{"compound": "an O vacancy in amorphous In-Ga-Zn oxide (In:Ga:Zn = 4:1:1)", "system": "174-atom sample no. 4", "method": "DD-PBE0 + transition-state theory with r2SCAN prefactors", "remark": "a learned potential made the glass; not checked against measurements; corrected for the glass's own relaxation", "log10 of the defect diffusivity in cm²/s, charge +2, 100 °C": -21.4, "log10 of the defect diffusivity in cm²/s, charge +2, 200 °C": -16.9, "log10 of the defect diffusivity in cm²/s, charge +2, 300 °C": -14.0, "log10 of the defect diffusivity in cm²/s, charge +2, 400 °C": -11.9}
{"compound": "an O vacancy in amorphous In-Ga-Zn oxide (In:Ga:Zn = 2:1:1)", "system": "171-atom sample no. 5", "method": "HSE06 + transition-state theory with r2SCAN prefactors", "remark": "a learned potential made the glass; not checked against measurements", "log10 of the defect diffusivity in cm²/s, charge +2, 100 °C": -21.5, "log10 of the defect diffusivity in cm²/s, charge +2, 200 °C": -17.3, "log10 of the defect diffusivity in cm²/s, charge +2, 300 °C": -14.6, "log10 of the defect diffusivity in cm²/s, charge +2, 400 °C": -12.7}
{"compound": "H at an interstitial site in amorphous In-Zn oxide (In:Zn = 1:1 at. ratio)", "system": "sample #2, 162 atoms", "method": "HSE06 + transition-state theory with r2SCAN prefactors", "remark": "a learned potential made the glass; the activation energy is too high, to judge by measurements", "log10 of the defect diffusivity in cm²/s, charge +1, 100 °C": -17.1, "log10 of the defect diffusivity in cm²/s, charge +1, 200 °C": -13.9, "log10 of the defect diffusivity in cm²/s, charge +1, 300 °C": -11.9, "log10 of the defect diffusivity in cm²/s, charge +1, 400 °C": -10.5}
{"compound": "low-density amorphous InGaZnO4 (5.53 g/cm³) with an O vacancy", "system": "sample #5, 168 atoms", "method": "HISS + transition-state theory with r2SCAN prefactors", "remark": "a learned potential made the glass; not checked against measurements; corrected for the glass's own relaxation", "log10 D_eff [cm²/s] (T = 100 °C, E_F = CBM, trapping at q = 0)": -26.9, "log10 D_eff [cm²/s] (T = 200 °C, E_F = CBM, trapping at q = 0)": -21.2, "log10 D_eff [cm²/s] (T = 300 °C, E_F = CBM, trapping at q = 0)": -17.5, "log10 D_eff [cm²/s] (T = 400 °C, E_F = CBM, trapping at q = 0)": -14.9}
{"compound": "O-site vacancy in 2:1 Ga:Zn amorphous oxide (cation atomic ratio)", "system": "sample-averaged", "method": "HSE06 + transition-state theory with r2SCAN prefactors", "remark": "a learned potential made the glass; not checked against measurements", "log10 of the defect diffusivity in cm²/s, charge +2, 100 °C": -22.6, "log10 of the defect diffusivity in cm²/s, charge +2, 200 °C": -18.1, "log10 of the defect diffusivity in cm²/s, charge +2, 300 °C": -15.2, "log10 of the defect diffusivity in cm²/s, charge +2, 400 °C": -13.2}
{"compound": "H at an interstitial site in amorphous Ga-Zn oxide (Ga:Zn = 5:1 at. ratio)", "system": "sample #2, 174 atoms", "method": "HISS + transition-state theory with r2SCAN prefactors", "remark": "a learned potential made the glass; the activation energy is too high, to judge by measurements", "log10 of the defect diffusivity in cm²/s, charge +1, 100 °C": -15.3, "log10 of the defect diffusivity in cm²/s, charge +1, 200 °C": -12.5, "log10 of the defect diffusivity in cm²/s, charge +1, 300 °C": -10.7, "log10 of the defect diffusivity in cm²/s, charge +1, 400 °C": -9.5}
{"compound": "oxygen vacancy (V_O) in amorphous indium gallium zinc oxide with In:Ga:Zn = 1:3:6", "system": "sample #3, 154 atoms", "method": "HSE06 + transition-state theory with r2SCAN prefactors", "remark": "a learned potential made the glass; not checked against measurements", "log10 of the defect diffusivity in cm²/s, charge +2, 100 °C": -21.6, "log10 of the defect diffusivity in cm²/s, charge +2, 200 °C": -17.2, "log10 of the defect diffusivity in cm²/s, charge +2, 300 °C": -14.4, "log10 of the defect diffusivity in cm²/s, charge +2, 400 °C": -12.4}
{"compound": "interstitial hydrogen in amorphous indium tin zinc oxide (In:Sn:Zn = 3:1:2)", "system": "sample #1, 145 atoms", "method": "HSE06 + transition-state theory with r2SCAN prefactors", "remark": "a learned potential made the glass; the activation energy is too high, to judge by measurements", "log10 of the defect diffusivity in cm²/s, charge +1, 100 °C": -17.8, "log10 of the defect diffusivity in cm²/s, charge +1, 200 °C": -14.6, "log10 of the defect diffusivity in cm²/s, charge +1, 300 °C": -12.4, "log10 of the defect diffusivity in cm²/s, charge +1, 400 °C": -10.9}